DFT results

With TASK, we obtain for interstitial O near the interface of SiO2 on 4H-SiC(1-100) (0.1 Å into the amorphous SiO2 from interface 2, bonded to 3 Si at charge +2, bonded to 2 Si at charge -2) (remark: one site in one model; includes a wider rearrangement of the stack; the defect moves or rebonds away from this site; its depth differs with its charge; the same calculation in HSE06 missed its lab check) a transition level above valence band of 4H-SiC (+2/+1) of 0.25 eV.